compound; space group; case; functional; remark; result
CaMgCo4S8; F-43m, no. 216; -; SCAN; -; "harmonic mean of the directional hole effective masses 5.064 m_e; ΔH_mix relative to MgCo2S4 (Fd-3m) and CaCo2S4 (Fd-3m) 8.802 meV atom⁻¹"
CaMnSi; P4/nmm, no. 129; Ge_Si center, 1/8 substitution; DFT-PBE; -; "lattice parameter along the a axis 3.943 angstrom; unit-cell parameter c 7.737 angstrom; average distance from the dopant site to its 4 nearest neighbors 2.484 angstrom; ΔV_atom/V_atom 0.337 %"
Ta2N; I41/amd; (110) surface, 4.6 Å film; MACE-MPA-0 (machine-learned potential); -; specific surface energy 2.33 J/m²
CdI2-type magnesium iodide; P-3m1, no. 164; nanosheet, 4-layer; HSE06@PBE; -; ionization energy 6.97 eV
PbBrI; P3m1, no. 156; nanosheet, 3-layer; DFT (LDA); doubtful; electron affinity 4.07 eV
In3GaN4; Cm; (010) surface, 3.4 Å film; DFT-PBEsol; -; calculated lowest direct band-gap energy E_dir 1.388 eV
ordered In0.5Sc0.5N; Cm, no. 8; v_Sc^{×} center (site 2 of 3), relative to the pure elements, supercell of 36 atoms; DFT-PBEsol; -; E_form 10.36 eV
zinc sulphide; P3m1, no. 156; v_Zn^{×} center (site 1 of 8), supercell of 48 atoms; PBEsol+D3; doubtful: the moment doesn't fit the electron count, so bands are partly filled on this k-mesh; "M_tot per cell 0.892 Bohr magnetons; highest spin moment of any atom 0.191 Bohr magnetons"
SnZnSe2; R3m, no. 160; nanosheet, 2-layer; HSE06@PBE; -; calculated lowest direct band-gap energy E_dir 1.478 eV
bismuth; -; (0001) thin film, ~8 Å thick; DFT-PBEsol; -; density of states within about 0.2 eV of the Fermi energy 0.127 states/eV per atom
CrSiTe3; -; sheet; WC; -; total magnetic moment per atom 0.60 μ_B/atom
thortveitite-type indium disilicate; -; (110) surface plane, 15.4-Å-thick slab; DFT (LDA); -; "nearest-neighbor distance averaged over all atoms 1.715 angstrom; vertical distance between the film's topmost and bottommost nuclei 14.60 angstrom; minimum interatomic distance 1.610 angstrom"
LiCuHBr; R3m, no. 160; (11-20) surface plane, 7.5-Å-thick slab; DFT-PBE; -; ionization energy 5.13 eV
PtCo2NiAl4; P4/mmm, no. 123; -; SevenNet-l3i5 (machine-learned potential); -; "C44 70.94 GPa; highest Gamma-point phonon wavenumber of the calculated cell 377.1 cm^-1; ΔH_mix relative to PtNi3Al4 (P4/mmm) and PtCo3Al4 (P4/mmm) -8.056 meV atom⁻¹"
HfNi3; R-3m, no. 166; (0001) surface plane, 12.7-Å-thick slab; DFT (r2SCAN); -; specific surface energy 2.38 J/m²
ordered AlP0.5As0.5; R3m, no. 160; -; PET-OMAD-S+D3(BJ) (machine-learned potential); -; ΔH_f -0.43 eV atom⁻¹
Sc3In2N5; C2/m; (100) surface, 4.7 Å film; DFT-PBEsol; -; vacuum work function 3.95 eV
Ca6AuMg; C2/m, no. 12; (010) surface plane, 8.7-Å-thick slab; DFT-PBE; -; density of states within about 0.2 eV of the Fermi energy 1.010 states/eV per atom
Li2CdSiGe2; R3m, no. 160; (11-20) surface plane, 8.7-Å-thick slab; DFT-PBE; -; "nearest-neighbor distance averaged over all atoms 2.562 angstrom; vertical distance between the film's topmost and bottommost nuclei 7.282 angstrom; minimum interatomic distance 2.389 angstrom"
Hf2Sn2S7Te; Cm, no. 8; -; HSE03; -; "calculated width of the largest electronic gap close to E_F 0.384 eV; calculated E_gap (HOMO-LUMO) 0.384 eV"
AlInN2; Cm; C substituting for N (site 4 of 4), 1 in 16; DFT-PBE; -; "lattice parameter along the a axis 12.33 angstrom; length of lattice vector b 3.315 angstrom; unit-cell parameter c 5.855 angstrom; average distance from the dopant site to its 4 nearest neighbors 2.095 angstrom; ΔV_atom/V_atom 0.778 %"
Mn3NiTi2O8; R-3m, no. 166; -; DFT-PBEsol; not the ground state; ΔH_f -2.00 eV atom⁻¹
lithium tetrachlorogallate; C2/m, no. 12; -; HSE06@PBE; -; calculated lowest direct band-gap energy E_dir 4.501 eV
ordered Mg0.75Zn0.25O; I4/mmm, no. 139; (100) surface plane, 4.3-Å-thick slab; DFT-PBE; -; electron affinity 2.67 eV